First-principles data

Calculations on Y3TaN4 (space group Cmmm) with r2SCAN yield an average Bader volume of Y of 12.8 Å^3, an average Bader volume of Ta of 11.8 Å^3 and an average Bader volume of N of 13.9 Å^3.
With r2SCAN, we obtain for Hf2Fe5B4 (space group Fmmm) an average Bader volume of Hf of 12.4 Å^3, an average Bader volume of Fe of 11.1 Å^3 and an average Bader volume of B of 9.2 Å^3.
With r2SCAN, we obtain for BaZnSbF (space group P4/nmm) an average Bader volume of Ba of 25.7 Å^3, an average Bader volume of Zn of 17.1 Å^3, an average Bader volume of Sb of 38.7 Å^3 and an average Bader volume of F of 15.3 Å^3.
Calculations on CuAlAsO (space group P4/nmm) with r2SCAN yield an average Bader volume of Cu of 11.9 Å^3, an average Bader volume of Al of 6.2 Å^3, an average Bader volume of As of 23.7 Å^3 and an average Bader volume of O of 12.4 Å^3.
Calculations on La3Pt3Si7 (space group Amm2) with r2SCAN yield an average Bader volume of La of 20.9 Å^3, an average Bader volume of Pt of 24.3 Å^3 and an average Bader volume of Si of 16.1 Å^3.
Calculations on Y3SnCN (space group P-3m1) with r2SCAN yield an average Bader volume of Y of 15.0 Å^3, an average Bader volume of Sn of 36.5 Å^3, an average Bader volume of C of 19.5 Å^3 and an average Bader volume of N of 17.0 Å^3.
With r2SCAN+U+rVV10, we obtain for MnZrBr6 (space group P-31c) an average Bader volume of Mn of 12.1 Å^3, an average Bader volume of Zr of 12.6 Å^3 and an average Bader volume of Br of 35.8 Å^3.
With r2SCAN+rVV10, we obtain for CsAgNpS3 (space group Cmcm) an average Bader volume of Cs of 36.1 Å^3, an average Bader volume of Ag of 19.3 Å^3, an average Bader volume of Np of 19.1 Å^3 and an average Bader volume of S of 29.3 Å^3.